Formula	System	Functional	Remark	0/-1 trap level above the silicon valence band edge [eV]
B on Si's site with added H near the interface of SiO2 on Si(001) (model 3)	7.7 Å into the Si from interface 1	r2SCAN	one site in one model; one charge is only metastable; the same calculation in HSE06 missed its lab check	0.96